First-principles data

crystal  symmetry  system  measured  functional  remark  conduction-band effective mass [m₀]
MgHg2Zn3Te6  P3m1  -3.6% biaxial strain in the (10-10) plane, other dimensions held  -  r2SCAN  -  0.09
Cs2K2Mg4Sb3As  I4mm  -  -  MVS  -  0.33
C<sub>6</sub>Br<sub>6</sub>  P2<sub>1</sub>/c  -  -  rVV10  -  0.54
Pb<sub>5</sub>ZnSe<sub>6</sub>  C2/m  +2% uniaxial strain along [001]  -  vdW-DF2  doubtful  0.19
C6H6N4O2  P-1  -  -  rVV10  doubtful  2.76
CaInAlSe4  I-4  -1% biaxial strain in the (100) plane  -  LDA  -  0.27
BaReF6  R-3  -  -  PBEsol  doubtful  3.15
C2N2S  Pbca  -  -  N12  -  1.72
C<sub>10</sub>H<sub>10</sub>F<sub>6</sub>IN<sub>2</sub>P  C2/m  -  -  r²SCAN+D3(BJ)  doubtful  2.44
C<sub>16</sub>H<sub>6</sub>F<sub>4</sub>N<sub>2</sub>O<sub>2</sub>  P2<sub>1</sub>/c  -  -  LDA  -  3.86
Rb<sub>2</sub>ZnF<sub>2</sub>I<sub>2</sub>  I4/mmm  -  -  OFR2  -  0.42
In4GaAlAs6  Cm  -  -  r²SCAN+D3(BJ)  -  0.03
Pb<sub>2</sub>BiTaO<sub>6</sub>  C2/m  -1% biaxial strain in the (100) plane  -  PBEsol  -  0.44
KMgAsO<sub>4</sub>  I-4  -  -  HSE06  -  0.50
SrPb<sub>2</sub>SnTe<sub>3</sub>S  Pm  -  -  LDA  -  0.36
Y3NbO7  Cmcm  +1.6% biaxial strain in the (001) plane  -  PBEsol  doubtful  1.60
CsRb<sub>2</sub>AsO<sub>4</sub>  I-42m  -  -  HSE06  -  0.41
C<sub>18</sub>H<sub>10</sub>Cl<sub>2</sub>  P-1  at 2 GPa  -  r²SCAN+D3(BJ)-ATM  doubtful  4.12
Cd<sub>2</sub>HgZnS<sub>4</sub>  Cm  -  -  r2SCAN  -  0.13
C<sub>10</sub>H<sub>4</sub>Br<sub>2</sub>N<sub>4</sub>S<sub>4</sub>  P2<sub>1</sub>/c  at 1 GPa  -  HISS  -  1.41
NaCl-type barium oxide  -  +1.5% shear strain between [001] and [110]  unstrained BaO (phase not stated): electron mass = 0.59 m_e (600 K, Hall mobility)  sX-LDA  doubtful  0.48
HgGa<sub>2</sub>S<sub>2</sub>Se<sub>2</sub>  P1  -  -  MVS  -  0.22
ZrMnIrGe  F-43m  -  -  r2SCAN  doubtful  1.95
Sr<sub>3</sub>Y<sub>2</sub>MoO<sub>9</sub>  P-3m1  on the lattice of Ba3Y2MoO9  -  revTPSS  -  0.80